- AgCu₂HO₁₀S₂ (C2/m, No. 12): DFT-HSE06 calculated band gap 1.45 eV
- Co₂K₂O₆Pt (C2/m, No. 12): r2SCAN+U energy above hull 0.0 meV/atom, density 5.90 g/cm³, formation energy with spin-orbit coupling -1.329 eV/atom
- CuGe₄O₁₂Yb₂ (P1̄, No. 2): r2SCAN+U energy of formation -2.25 eV/atom
- BaGa₂MgPd (Imm2, No. 44): DFT-r2SCAN field gradient Vzz (Ba) -5.82 ×10²¹ V/m², field gradient's asymmetry (Ba) 0.92, quadrupole coupling size (Ba) 33.2 MHz, highest NQR line (Ba) 18.8 MHz, field gradient Vzz (Mg) 0.95 ×10²¹ V/m², field gradient's asymmetry (Mg) 0.21
- SiTeSe (C2/m): r2SCAN+rVV10 energy of formation -0.18 eV/atom
- As₃CuOSm₂ (Pnma, No. 62): DFT-r2SCAN shear modulus 46.1 GPa, Young's modulus 118 GPa, Poisson ratio 0.28, density 7.34 g/cm³, hydrostatic bulk modulus 90.9 GPa, universal anisotropy index 0.52
- InLa₉Mg₂ (P4/mmm, No. 123): DFT-r2SCAN energy of formation -0.10 eV/atom
- Ba₂CsI₅ (Immm, No. 71): r2SCAN+rVV10 shifted to the HSE06 gap refractive index at long wavelengths 1.88, electronic permittivity 3.54, refractive index at 589 nm 1.93, birefringence at long wavelengths 0.042, birefringence at 589 nm 0.049, Abbe number 24
- Au₂BiGa (R3̄m, No. 166): DFT-r2SCAN calculated band gap 0.00 eV
- Li2RaSe2 (I4/mmm): DFT-r2SCAN hole mass (in the ab plane) 2.2 m_e, hole mass (along c) 0.39 m_e
- Al₁₂Ni₆Sr (R3̄m, No. 166): DFT-r2SCAN interband ε2 (3 eV) 18, interband ε2 (5 eV) 7.3
- Cu₃F₂O₂ (P2₁/c, No. 14): DFT-r2SCAN net moment 0.00 μB/atom
- CrMoV₆ (Cmmm, No. 65): DFT-r2SCAN states at the Fermi level per eV per atom of its element (V 3d) 1.13, states at the Fermi level per eV per atom of its element (Mo 4d) 0.43, states at the Fermi level per eV per atom of its element (Cr 3d) 0.87
- Ba₂GePt₄Zn₃ (P4̄m2, No. 115): DFT-r2SCAN electrons per atom (filled shells, Ge 4s) 1.7, band centre from the Fermi level (filled shells, Ge 4s) -8.64 eV, electrons per atom (filled shells, Ge 4p) 3.1, band centre from the Fermi level (filled shells, Ge 4p) -3.47 eV
- Ba₂MnTe₅Zr (Cmc2₁, No. 36): r2SCAN+rVV10 hole mass (along c) 0.88 m_e, hole mass (along b) 1.1 m_e, hole mass (along a) 2.0 m_e
- NiP₂RuY (I4̄m2, No. 119): DFT-r2SCAN nearest neighbours (P–P) 2.32 Å, nearest neighbours (Ni–P) 2.33 Å, nearest neighbours (Ru–P) 2.33 Å, nearest neighbours (Y–P) 2.99 Å